Calculated properties

| Formula | Functional | Hf-N distance in the transition state (breaking bond) [Å] | Magnitude of the transition state's imaginary frequency (rigid slab) [cm-1] | Net Bader charge on the adsorbate in the transition state [e] | Zero-point correction to the forward barrier [eV] |
|---|---|---|---|---|---|
| reaction Hf(N(CH3)2)4(NH)* → Hf(N(CH3)2)3(NH)* + N(CH3)2* on Hf/N-terminated HfN(100) | rev-vdW-DF2 | 3.67 | 139 | -1.54 | -0.04 |